Computed values

compound	method	remark	index of refraction	optical anisotropy Δn
α-copper(I) azide	HSE06	of the electrons alone, at long wavelengths	1.74	0.756
hexagonal perovskite MgBa3Sb2O9	revPBE	of the electrons alone, at long wavelengths	1.99	0.0444